{"compound": "InGaZnO4 (amorphous, initially bare) after 2-for-1 substitution of Cl for O at 3.4 O sites per square nanometer", "system": "1.16 nm^2 surface supercell", "method": "r²SCAN+rVV10", "remark": "a rebuilt layer, which a real surface needn't reach; one patch of a glass that a learned potential made", "mean Bader charge before modification of surface Zn bonded to 1 Cl of the added atoms [e]": 1.29, "average Bader charge on surface Zn atoms with 1 added Cl, after surface modification [e]": 1.28, "average initial length of the Zn–O back bonds left unbroken by the modification, for surface Zn atoms that bond to 1 added Cl [Å]": 1.949, "mean d(Zn–O) of intact back bonds, post-modification, surface Zn with 1 added Cl [Å]": 1.973}